DFT results

Task: estimate the r2SCAN meta-GGA result for an H atom (of a hydroxyl; nearest O at 1.000 and 1.59 Å; its O has Ga at 2.08 Å (which has 5 O), Ga at 2.13 Å (5 O), In at 2.20 Å (6 O)) at interstitial H (charge +1; as a hydroxyl; nearest metals In at 2.5 Å, In at 2.5 Å, In at 2.7 Å, Ga at 2.7 Å and Ga at 2.7 Å) in amorphous indium-gallium oxide (1:2 In:Ga) (remark: such values missed their lab check, which had only other elements; a learned potential made the glass).
Answer: ²H quadrupole coupling C_Q (eQV_zz/h) 0.188 MHz and asymmetry parameter η of the electric field gradient tensor 0.06

Task: estimate the HSE06 on r2SCAN geometries result for an H atom (neighbours Ga at 1.59 Å (which has 3 O), Zn at 1.74 Å (3 O); nearest O at 2.35 and 2.52 Å) at interstitial H (charge -1; as H on metal; nearest metals Ga at 1.6 Å, Zn at 1.7 Å, Zn at 2.8 Å, Ga at 3.1 Å and Zn at 3.4 Å) in amorphous gallium-zinc oxide (1:2 Ga:Zn) (remark: such values missed their lab check, which had only other elements; a learned potential made the glass; usually not the lowest form at this charge; includes a lasting rearrangement of the glass).
Answer: ²H quadrupole coupling C_Q (eQV_zz/h) 0.074 MHz and asymmetry parameter η of the electric field gradient tensor 0.41

Q: What does HSE06 on r2SCAN geometries give for an H atom (neighbours In at 1.86 Å (which has 4 O), In at 1.97 Å (5 O); nearest O at 2.64 and 2.74 Å) at an O vacancy holding one H (charge -1; as H on metal; the missing O was bonded to 4 In; nearest metals In at 2.0 Å, In at 2.1 Å, In at 2.3 Å, In at 2.4 Å and In at 3.8 Å) in amorphous indium-gallium oxide (1:1 In:Ga) (remark: such values missed their lab check, which had only other elements; a learned potential made the glass; it may ionize in a larger cell; metals trap two of the electrons, and in HSE06 such forms are almost never as stable as charge +1)?
A: The ²H quadrupole coupling C_Q (eQV_zz/h) is 0.049 MHz and the asymmetry parameter η of the electric field gradient tensor is 0.45.

Q: What does LAK on r2SCAN geometries give for an H atom (neighbours In at 1.77 Å (which has 5 O); nearest O at 2.64 and 2.72 Å) at an O vacancy holding one H (charge -1; as H on metal; the missing O was bonded to 2 In, 1 Ga and 1 Zn; nearest metals Zn at 2.0 Å, In at 2.2 Å, In at 2.3 Å, Ga at 2.5 Å and Ga at 3.3 Å) in amorphous multicomponent oxide with In, Ga and Zn cations in a mole ratio of 4:1:1 (remark: such values missed their lab check, which had only other elements; a learned potential made the glass; it may ionize in a larger cell; metals trap two of the electrons, and in HSE06 such forms are almost never as stable as charge +1)?
A: The ²H quadrupole coupling C_Q (eQV_zz/h) is 0.059 MHz and the asymmetry parameter η of the electric field gradient tensor is 0.01.

Q: What does HSE06 on r2SCAN geometries give for an H atom (neighbours In at 1.79 Å (which has 5 O), In at 2.31 Å (5 O); nearest O at 2.31 and 2.58 Å) at an O vacancy holding two H (charge 0; as two H on metals; the missing O was bonded to 4 In; nearest metals In at 1.9 Å, In at 2.1 Å, In at 2.4 Å, In at 2.6 Å and In at 3.4 Å) in amorphous indium-zinc oxide (2:1 In:Zn) (remark: such values missed their lab check, which had only other elements; a learned potential made the glass)?
A: The ²H quadrupole coupling C_Q (eQV_zz/h) is 0.044 MHz and the asymmetry parameter η of the electric field gradient tensor is 0.30.

Task: estimate the LAK on r2SCAN geometries result for an H atom (neighbours Ga at 1.69 Å (which has 3 O), Zn at 1.88 Å (3 O), Zn at 1.89 Å (3 O); nearest O at 2.55 and 2.71 Å) at an O vacancy with one H 3.4 Å away (charge -1; as H on metal; the missing O was bonded to 1 Ga and 3 Zn; the metals nearest to the vacant site are Zn at 1.5 Å, Ga at 1.6 Å, Zn at 2.8 Å, Zn at 3.3 Å and Zn at 3.4 Å) in amorphous multicomponent oxide with In, Ga and Zn cations in a mole ratio of 1:1:2 (remark: such values missed their lab check, which had only other elements; a learned potential made the glass; metals trap two of the electrons, and in HSE06 such forms are almost never as stable as charge +1; the sign means little, as η is near 1).
Answer: ²H quadrupole coupling C_Q (eQV_zz/h) 0.047 MHz and asymmetry parameter η of the electric field gradient tensor 0.92

Task: estimate the HSE06 on r2SCAN geometries result for an H atom (neighbours Ga at 1.56 Å (which has 3 O); nearest O at 2.75 and 2.75 Å) at an O vacancy holding two H (charge 0; as two H on metals; the missing O was bonded to 2 Ga and 1 Zn; nearest metals Ga at 2.0 Å, Zn at 2.0 Å, Ga at 2.3 Å, Ga at 3.2 Å and Ga at 3.2 Å) in amorphous gallium-zinc oxide (2:1 Ga:Zn) (remark: such values missed their lab check, which had only other elements; a learned potential made the glass).
Answer: ²H quadrupole coupling C_Q (eQV_zz/h) 0.077 MHz and asymmetry parameter η of the electric field gradient tensor 0.03

Q: What does HSE06 on r2SCAN geometries give for an H atom (neighbours Ga at 1.68 Å (which has 3 O), Ga at 1.71 Å (3 O); nearest O at 2.48 and 2.65 Å) at an O vacancy holding one H (charge +1; as H on metal; the missing O was bonded to 3 Ga; nearest metals Ga at 1.9 Å, Ga at 1.9 Å, Ga at 2.2 Å, Ga at 3.2 Å and Ga at 3.4 Å) in a-Ga₂O₃ (remark: such values missed their lab check, which had only other elements; a learned potential made the glass)?
A: The ²H quadrupole coupling C_Q (eQV_zz/h) is 0.078 MHz and the asymmetry parameter η of the electric field gradient tensor is 0.38.

Task: estimate the HSE06 on r2SCAN geometries result for an H atom (neighbours Ga at 1.57 Å (which has 3 O), Zn at 2.13 Å (3 O); nearest O at 2.52 and 2.53 Å) at an O vacancy with one H 2.7 Å away (charge -1; as H on metal; the missing O was bonded to 1 In, 1 Ga and 1 Zn; the metals nearest to the vacant site are Zn at 1.8 Å, In at 1.8 Å, In at 2.8 Å, In at 2.9 Å and Ga at 3.1 Å) in amorphous multicomponent oxide with In, Ga and Zn cations in a mole ratio of 4:2:3 (remark: such values missed their lab check, which had only other elements; a learned potential made the glass; metals trap two of the electrons, and in HSE06 such forms are almost never as stable as charge +1).
Answer: ²H quadrupole coupling C_Q (eQV_zz/h) 0.073 MHz and asymmetry parameter η of the electric field gradient tensor 0.12

Task: estimate the r2SCAN meta-GGA result for an H atom (neighbours Ga at 1.62 Å (which has 3 O), In at 2.26 Å (4 O); nearest O at 2.62 and 2.67 Å) at an O vacancy holding one H (charge +1; as H on metal; the missing O was bonded to 3 In and 1 Ga; nearest metals Ga at 1.7 Å, In at 2.4 Å, In at 2.4 Å, In at 2.8 Å and Zn at 3.5 Å) in amorphous multicomponent oxide with In, Ga and Zn cations in a mole ratio of 5:1:6 (remark: such values missed their lab check, which had only other elements; a learned potential made the glass).
Answer: ²H quadrupole coupling C_Q (eQV_zz/h) 0.070 MHz and asymmetry parameter η of the electric field gradient tensor 0.11

Q: What does r2SCAN meta-GGA give for an H atom (of a hydroxyl; nearest O at 1.022 and 1.49 Å; its O has Ga at 1.99 Å (which has 5 O), Ga at 2.01 Å (6 O), In at 2.31 Å (6 O)) at interstitial H (charge +1; as a hydroxyl; nearest metals Ga at 2.4 Å, Ga at 2.4 Å, Ga at 2.4 Å, In at 2.8 Å and In at 2.9 Å) in amorphous In-Ga oxide (In:Ga = 2:1) (remark: such values missed their lab check, which had only other elements; a learned potential made the glass)?
A: The ²H quadrupole coupling C_Q (eQV_zz/h) is 0.142 MHz and the asymmetry parameter η of the electric field gradient tensor is 0.11.

Task: estimate the HSE06 on r2SCAN geometries result for an H atom (of a hydroxyl; nearest O at 0.979 and 2.14 Å; its O has Ga at 1.90 Å (which has 4 O), In at 2.25 Å (6 O)) at interstitial H (charge -1; as a hydroxyl; nearest metals Ga at 2.5 Å, In at 2.6 Å, In at 2.6 Å, Ga at 2.6 Å and In at 3.1 Å) in amorphous multicomponent oxide with In, Ga and Zn cations in a mole ratio of 3:1:1 (remark: such values missed their lab check, which had only other elements; a learned potential made the glass; metals trap two of the electrons, and in HSE06 such forms are almost never as stable as charge +1).
Answer: ²H quadrupole coupling C_Q (eQV_zz/h) 0.255 MHz and asymmetry parameter η of the electric field gradient tensor 0.07

Q: What does LAK on r2SCAN geometries give for an H atom (neighbours Zn at 1.66 Å (which has 3 O), Zn at 1.76 Å (4 O), Zn at 2.22 Å (4 O); nearest O at 2.39 and 2.55 Å) at interstitial H (charge -1; as H on metal; nearest metals Zn at 1.7 Å, Zn at 1.8 Å, Zn at 2.2 Å, Zn at 2.7 Å and Zn at 2.7 Å) in amorphous indium-zinc oxide (1:5 In:Zn) (remark: such values missed their lab check, which had only other elements; a learned potential made the glass; usually not the lowest form at this charge)?
A: The ²H quadrupole coupling C_Q (eQV_zz/h) is 0.049 MHz and the asymmetry parameter η of the electric field gradient tensor is 0.61.

Q: What does r2SCAN meta-GGA give for an H atom (of a hydroxyl; nearest O at 0.963 and 3.34 Å; its O has Zn at 2.00 Å (which has 3 O), In at 2.14 Å (5 O)) at interstitial H (charge -1; as a hydroxyl; nearest metals Zn at 2.6 Å, In at 2.7 Å, Ga at 3.4 Å, Ga at 3.5 Å and Zn at 3.6 Å) in amorphous InGaZnO4 of low density (5.24 g/cm³) (remark: such values missed their lab check, which had only other elements; a learned potential made the glass; metals trap two of the electrons, and in HSE06 such forms are almost never as stable as charge +1; includes a lasting rearrangement of the glass)?
A: The ²H quadrupole coupling C_Q (eQV_zz/h) is 0.313 MHz and the asymmetry parameter η of the electric field gradient tensor is 0.04.

Q: What does HSE06 on r2SCAN geometries give for an H atom (neighbours In at 1.73 Å (which has 3 O); nearest O at 2.89 and 2.91 Å) at an O vacancy holding one H (charge -1; as H on metal; the missing O was bonded to 3 In and 1 Zn; nearest metals Zn at 1.8 Å, In at 1.9 Å, Zn at 2.0 Å, In at 2.8 Å and In at 3.7 Å) in amorphous In-Zn oxide (In:Zn = 1:3) (remark: such values missed their lab check, which had only other elements; a learned potential made the glass; it may ionize in a larger cell; metals trap two of the electrons, and in HSE06 such forms are almost never as stable as charge +1; includes a lasting rearrangement of the glass)?
A: The ²H quadrupole coupling C_Q (eQV_zz/h) is 0.062 MHz and the asymmetry parameter η of the electric field gradient tensor is 0.10.

Task: estimate the HSE06 on r2SCAN geometries result for an H atom (neighbours In at 1.84 Å (which has 4 O), In at 1.95 Å (5 O); nearest O at 2.53 and 2.68 Å) at an O vacancy holding one H (charge -1; as H on metal; the missing O was bonded to 4 In; nearest metals In at 1.9 Å, In at 2.1 Å, In at 2.4 Å, In at 2.9 Å and Ga at 3.5 Å) in amorphous multicomponent oxide with In, Ga and Zn cations in a mole ratio of 3:2:1 (remark: such values missed their lab check, which had only other elements; a learned potential made the glass; it may ionize in a larger cell; metals trap two of the electrons, and in HSE06 such forms are almost never as stable as charge +1).
Answer: ²H quadrupole coupling C_Q (eQV_zz/h) 0.059 MHz and asymmetry parameter η of the electric field gradient tensor 0.22

Task: estimate the r2SCAN meta-GGA result for an H atom (neighbours Zn at 1.65 Å (which has 4 O), Zn at 1.82 Å (4 O); nearest O at 2.68 and 2.72 Å) at interstitial H (charge -1; as H on metal; nearest metals Zn at 1.7 Å, Zn at 1.8 Å, Ga at 3.0 Å, Ga at 3.1 Å and Ga at 3.1 Å) in amorphous gallium-zinc oxide (1:1 Ga:Zn) (remark: such values missed their lab check, which had only other elements; a learned potential made the glass; usually not the lowest form at this charge).
Answer: ²H quadrupole coupling C_Q (eQV_zz/h) 0.066 MHz and asymmetry parameter η of the electric field gradient tensor 0.10

Q: What does LAK on r2SCAN geometries give for an H atom (neighbours Zn at 1.65 Å (which has 4 O), Zn at 1.68 Å (3 O); nearest O at 2.50 and 2.60 Å) at an O vacancy holding one H (charge -1; as H on metal; the missing O was bonded to 1 In and 3 Zn; nearest metals In at 1.6 Å, Zn at 2.0 Å, Zn at 2.0 Å, Zn at 2.2 Å and Zn at 3.1 Å) in amorphous In-Ga-Zn oxide (In:Ga:Zn = 2:1:3) (remark: such values missed their lab check, which had only other elements; a learned potential made the glass; it may ionize in a larger cell; metals trap two of the electrons, and in HSE06 such forms are almost never as stable as charge +1; the sign means little, as η is near 1)?
A: The ²H quadrupole coupling C_Q (eQV_zz/h) is 0.046 MHz and the asymmetry parameter η of the electric field gradient tensor is 0.97.

Task: estimate the r2SCAN meta-GGA result for an H atom (of a hydroxyl; nearest O at 0.979 and 1.93 Å; its O has In at 2.17 Å (which has 6 O), Ga at 2.28 Å (6 O), In at 2.35 Å (5 O)) at interstitial H (charge -1; as a hydroxyl; nearest metals In at 2.5 Å, In at 2.7 Å, In at 2.8 Å, Ga at 2.8 Å and Ga at 2.9 Å) in amorphous multicomponent oxide with In, Ga and Zn cations in a mole ratio of 10:1:1 (remark: such values missed their lab check, which had only other elements; a learned potential made the glass; it may ionize in a larger cell; metals trap two of the electrons, and in HSE06 such forms are almost never as stable as charge +1).
Answer: ²H quadrupole coupling C_Q (eQV_zz/h) 0.253 MHz and asymmetry parameter η of the electric field gradient tensor 0.04

Task: estimate the LAK on r2SCAN geometries result for an H atom (of a hydroxyl; nearest O at 0.974 and 2.38 Å; its O has In at 2.16 Å (which has 5 O), In at 2.24 Å (5 O), In at 2.65 Å (5 O)) at an O vacancy holding two H (charge +2; as one H on metal and a hydroxyl; the missing O was bonded to 2 In, 1 Ga and 1 Zn; nearest metals Zn at 2.0 Å, In at 2.2 Å, In at 2.3 Å, Ga at 2.5 Å and In at 3.4 Å) in amorphous In-Ga-Zn oxide (In:Ga:Zn = 1:2:1) (remark: such values missed their lab check, which had only other elements; a learned potential made the glass).
Answer: ²H quadrupole coupling C_Q (eQV_zz/h) 0.277 MHz and asymmetry parameter η of the electric field gradient tensor 0.05

Task: estimate the LAK on r2SCAN geometries result for an H atom (neighbours Ga at 1.58 Å (which has 3 O), Zn at 1.67 Å (3 O); nearest O at 2.27 and 2.65 Å) at an O vacancy holding one H (charge -1; as H on metal; the missing O was bonded to 1 In, 2 Ga and 1 Zn; nearest metals Ga at 1.7 Å, Zn at 2.1 Å, In at 2.3 Å, Ga at 2.6 Å and Ga at 3.4 Å) in amorphous multicomponent oxide with In, Ga and Zn cations in a mole ratio of 1:4:1 (remark: such values missed their lab check, which had only other elements; a learned potential made the glass; metals trap two of the electrons, and in HSE06 such forms are almost never as stable as charge +1; includes a lasting rearrangement of the glass).
Answer: ²H quadrupole coupling C_Q (eQV_zz/h) 0.109 MHz and asymmetry parameter η of the electric field gradient tensor 0.15

Q: What does HSE06 on r2SCAN geometries give for an H atom (neighbours Zn at 1.62 Å (which has 3 O), Zn at 1.66 Å (3 O); nearest O at 2.44 and 2.91 Å) at an O vacancy holding one H (charge -1; as H on metal; the missing O was bonded to 5 Zn; nearest metals Zn at 2.0 Å, Zn at 2.0 Å, Zn at 2.2 Å, Zn at 2.4 Å and Zn at 2.5 Å) in amorphous gallium-zinc oxide (1:5 Ga:Zn) (remark: such values missed their lab check, which had only other elements; a learned potential made the glass; it may ionize in a larger cell; metals trap two of the electrons, and in HSE06 such forms are almost never as stable as charge +1)?
A: The ²H quadrupole coupling C_Q (eQV_zz/h) is 0.079 MHz and the asymmetry parameter η of the electric field gradient tensor is 0.36.

Q: What does HSE06 on r2SCAN geometries give for an H atom (neighbours Ga at 1.54 Å (which has 3 O), Ga at 2.02 Å (3 O); nearest O at 2.39 and 2.56 Å) at an O vacancy holding one H (charge -1; as H on metal; the missing O was bonded to 1 In and 2 Ga; nearest metals Ga at 1.6 Å, Ga at 2.0 Å, In at 2.2 Å, Ga at 3.3 Å and Ga at 3.3 Å) in amorphous indium-gallium oxide (1:5 In:Ga) (remark: such values missed their lab check, which had only other elements; a learned potential made the glass; metals trap two of the electrons, and in HSE06 such forms are almost never as stable as charge +1)?
A: The ²H quadrupole coupling C_Q (eQV_zz/h) is 0.099 MHz and the asymmetry parameter η of the electric field gradient tensor is 0.03.

Task: estimate the r2SCAN meta-GGA result for an H atom (neighbours In at 1.81 Å (which has 5 O), In at 1.92 Å (5 O); nearest O at 2.60 and 2.61 Å; H at 2.06 Å) at an O vacancy holding two H (charge 0; as two H on metals; the missing O was bonded to 4 In; nearest metals In at 2.2 Å, In at 2.2 Å, In at 2.2 Å, In at 2.4 Å and In at 3.7 Å) in amorphous In-Ga oxide (In:Ga = 3:1) (remark: such values missed their lab check, which had only other elements; a learned potential made the glass).
Answer: ²H quadrupole coupling C_Q (eQV_zz/h) 0.055 MHz and asymmetry parameter η of the electric field gradient tensor 0.51

Q: What does LAK on r2SCAN geometries give for an H atom (neighbours Ga at 1.55 Å (which has 3 O), Ga at 2.13 Å (3 O); nearest O at 2.69 and 2.76 Å) at an O vacancy holding one H (charge -1; as H on metal; the missing O was bonded to 3 Ga; nearest metals Ga at 1.6 Å, Ga at 2.1 Å, Ga at 2.2 Å, Zn at 3.2 Å and Ga at 3.6 Å) in amorphous gallium-zinc oxide (5:1 Ga:Zn) (remark: such values missed their lab check, which had only other elements; a learned potential made the glass; metals trap two of the electrons)?
A: The ²H quadrupole coupling C_Q (eQV_zz/h) is 0.087 MHz and the asymmetry parameter η of the electric field gradient tensor is 0.10.